Simulation summary

La3NiBi in Pnma by r²SCAN+rVV10 -> product of resistivity and electron mean free path along the least favourable axis 242 ×10⁻¹⁶ Ω m²
Ba4PbTeBr2 in P2/m, no. 10 by hybrid DFT (HSE06) -> theoretical band gap with SOC 0.00 eV
K3NpO2F5 in I4_1/a, no. 88 by DFT (r2SCAN) -> splitting between the top valence band and the next same-spin band 0.00 eV, depth of the opposite-spin valence-band top below the VBM 1.18 eV
Cs2Li2GeO4 in P-1, no. 2 by DFT (r2SCAN) -> C24 -2.5 GPa, C25 -1.1 GPa, C26 -1.8 GPa, C34 3.4 GPa, C35 6.2 GPa, C36 -3.9 GPa
MgCuGe in I4/mmm by DFT (r2SCAN) -> heat of formation -0.2 eV per atom
Y6C2O3N in C2/m, no. 12 by DFT (r2SCAN) -> Drude plasma frequency 3.68 eV, Fermi velocity vF (rms) 7.36 ×10⁵ m/s, ρ0 × λ 27.1 ×10⁻¹⁶ Ω m², minimum plasma energy ħω_p 3.56 eV, largest intraband plasma frequency 3.86 eV, ρλ product along the best axis 24.4 ×10⁻¹⁶ Ω m²
Ca2Pt3Si5 in Ibam, no. 72 by DFT (r2SCAN) -> Drude plasma frequency 3.39 eV, Fermi velocity vF (rms) 5.28 ×10⁵ m/s, ρ0 × λ 24.1 ×10⁻¹⁶ Ω m², minimum plasma energy ħω_p 2.99 eV, largest intraband plasma frequency 3.82 eV, ρλ product along the best axis 19.9 ×10⁻¹⁶ Ω m²
Cs2KPuBr6 in Fm-3m by r²SCAN+rVV10 -> density of states effective mass for electrons 17 m0, NC (300 K) 1.7e+21 cm^-3, splitting between the lowest CB and the next like-spin CB 0.00 eV, separation between the spin-up and spin-down conduction band minima 1.67 eV, density-of-states mass md* for holes 21 m0, hole effective density of states (Nv) at room temperature 2.4e+21 cm^-3